{"formula": "Ni impurity at the hcp Ru (10-13)[1-210] symmetric tilt GB", "case": "substitutional at Ru site, 1.5 solute atoms/nm²", "xc": "r2SCAN + Landauer transport", "remark": "this method missed its lab check on pure metals' clean boundaries; may not be converged", "specific resistance added to the clean boundary's [fΩ m²]": 0.027, "specific resistance [fΩ m²]": 0.345, "mean electron reflection probability [%]": 37.8, "Landauer conductance per area [×10¹⁵ S/m²]": 1.096}
{"formula": "Co replacing Ni at a (111) twin boundary in NiSi (MnP-type)", "case": "0.88 solute atoms/nm²", "xc": "LAK + Landauer transport", "remark": "the same calculation in r2SCAN missed its lab check on pure metals' clean boundaries; the solute hardly binds there; the solute's site lies off the boundary plane; may not be converged", "specific resistance added to the clean boundary's [fΩ m²]": 0.040, "specific resistance [fΩ m²]": 1.67, "mean electron reflection probability [%]": 50.3, "Landauer conductance per area [×10¹⁵ S/m²]": 0.3013}
{"formula": "carbon-containing Σ = 3 (112)[1-10] symmetrical tilt boundary in face-centred cubic Ir", "case": "interstitial site, solute coverage 5.52 atoms/nm²", "xc": "r2SCAN + Landauer transport", "remark": "this method missed its lab check on pure metals' clean boundaries; the solute changed the boundary's structure; may not be converged", "specific resistance added to the clean boundary's [fΩ m²]": 0.034, "specific resistance [fΩ m²]": 0.609, "mean electron reflection probability [%]": 54.9, "Landauer conductance per area [×10¹⁵ S/m²]": 0.9024}
{"formula": "Mo substituting for Al at the Σ5 (310)[001] symmetric tilt grain boundary in θ-CuAl2", "case": "2.2 solute atoms/nm²", "xc": "PBEsol + Landauer transport", "remark": "the same calculation in r2SCAN missed its lab check on pure metals' clean boundaries; may include another fault beside the boundary; may not be converged", "specific resistance added to the clean boundary's [fΩ m²]": 0.498, "specific resistance [fΩ m²]": 0.945, "mean electron reflection probability [%]": 47.5, "Landauer conductance per area [×10¹⁵ S/m²]": 0.5022}
{"formula": "B at the Σ5 (310)[001] symmetric tilt grain boundary in bcc W", "case": "interstitial site, solute coverage 6.3 atoms/nm²", "xc": "r2SCAN + Landauer transport", "remark": "this method missed its lab check on pure metals' clean boundaries; the solute changed the boundary's structure; may not be converged", "specific resistance added to the clean boundary's [fΩ m²]": 1.17, "specific resistance [fΩ m²]": 2.31, "mean electron reflection probability [%]": 66.7, "Landauer conductance per area [×10¹⁵ S/m²]": 0.2892}
{"formula": "H at the symmetric Σ9 (114)[1-10] tilt GB in Rh (fcc)", "case": "interstitial site, solute coverage 3.26 atoms/nm²", "xc": "LAK + Landauer transport", "remark": "the same calculation in r2SCAN missed its lab check on pure metals' clean boundaries; may not be converged; the boundary changed form in its last relaxation", "specific resistance added to the clean boundary's [fΩ m²]": 0.028, "specific resistance [fΩ m²]": 0.428, "mean electron reflection probability [%]": 50.5, "Landauer conductance per area [×10¹⁵ S/m²]": 1.182}
{"formula": "P at the Σ11 (113)[1-10] symmetric tilt grain boundary in bcc Mo", "case": "substituting for Mo, 1.01 solute atoms per nm²", "xc": "r2SCAN + Landauer transport", "remark": "this method missed its lab check on pure metals' clean boundaries; may not be converged", "specific resistance added to the clean boundary's [fΩ m²]": 0.017, "specific resistance [fΩ m²]": 0.875, "mean electron reflection probability [%]": 51.6, "Landauer conductance per area [×10¹⁵ S/m²]": 0.5899}
{"formula": "Ti_Ni defect at the Σ9 (221)[1-10] symmetric tilt GB in CsCl-type NiAl", "case": "1.35 solute atoms/nm²", "xc": "r2SCAN + Landauer transport", "remark": "this method missed its lab check on pure metals' clean boundaries; a lower structure may exist; may not be converged", "specific resistance added to the clean boundary's [fΩ m²]": 0.020, "specific resistance [fΩ m²]": 1.13, "mean electron reflection probability [%]": 54.6, "Landauer conductance per area [×10¹⁵ S/m²]": 0.4820}
{"formula": "Zn in the core of the Σ13 (431)[-111] STGB in FCC Cu", "case": "substitutional at Cu site, 3.07 solute atoms/nm²", "xc": "PBEsol + Landauer transport", "remark": "the same calculation in r2SCAN missed its lab check on pure metals' clean boundaries; may not be converged", "specific resistance added to the clean boundary's [fΩ m²]": -0.013, "specific resistance [fΩ m²]": 0.128, "mean electron reflection probability [%]": 12.9, "Landauer conductance per area [×10¹⁵ S/m²]": 1.009}
{"formula": "Ni solute at the fcc Al Σ3 (111)[1-10] STGB (coherent twin)", "case": "substitutional at Al site, 1.21 solute atoms/nm²", "xc": "LAK + Landauer transport", "remark": "the same calculation in r2SCAN missed its lab check on pure metals' clean boundaries; the solute hardly binds there; the solute's site lies off the boundary plane; may not be converged", "specific resistance added to the clean boundary's [fΩ m²]": 0.008, "specific resistance [fΩ m²]": 0.142, "mean electron reflection probability [%]": 16.3, "Landauer conductance per area [×10¹⁵ S/m²]": 1.148}
{"formula": "Mg substituting for Sc at the Σ5 (310)[001] symmetric tilt grain boundary in L12 Al3Sc", "case": "1.89 solute atoms/nm²", "xc": "r2SCAN + Landauer transport", "remark": "this method missed its lab check on pure metals' clean boundaries; may not be converged", "specific resistance added to the clean boundary's [fΩ m²]": -0.060, "specific resistance [fΩ m²]": 1.73, "mean electron reflection probability [%]": 50.0, "Landauer conductance per area [×10¹⁵ S/m²]": 0.2890}
{"formula": "P in place of Ti at the (101) twin boundary in C54-phase TiSi2", "case": "solute loading 1.24 atoms nm⁻², a the shortest axis, c the longest", "xc": "LAK + Landauer transport", "remark": "the same calculation in r2SCAN missed its lab check on pure metals' clean boundaries; may not be converged", "specific resistance added to the clean boundary's [fΩ m²]": 0.362, "specific resistance [fΩ m²]": 1.33, "mean electron reflection probability [%]": 46.2, "Landauer conductance per area [×10¹⁵ S/m²]": 0.3482}
{"formula": "Co occupying Al sites at a symmetric tilt boundary in CsCl-type RuAl (Σ = 5, boundary plane (210), tilt axis [001])", "case": "2.51 solute atoms/nm²", "xc": "PBEsol + Landauer transport", "remark": "the same calculation in r2SCAN missed its lab check on pure metals' clean boundaries; the functionals differ widely on the added resistance; what a magnetic solute adds depends strongly on the functional; the functionals differ on the solute's moment; may not be converged", "specific resistance added to the clean boundary's [fΩ m²]": 0.070, "specific resistance [fΩ m²]": 1.77, "mean electron reflection probability [%]": 70.3, "Landauer conductance per area [×10¹⁵ S/m²]": 0.3982}
{"formula": "W_Si substitutional defect at the Σ5 (310)/[001] symmetric tilt GB in fluorite CoSi2", "case": "1.12 solute atoms/nm²", "xc": "LAK + Landauer transport", "remark": "the same calculation in r2SCAN missed its lab check on pure metals' clean boundaries; a lower structure may exist; may not be converged", "specific resistance added to the clean boundary's [fΩ m²]": 0.070, "specific resistance [fΩ m²]": 2.54, "mean electron reflection probability [%]": 66.6, "Landauer conductance per area [×10¹⁵ S/m²]": 0.2624}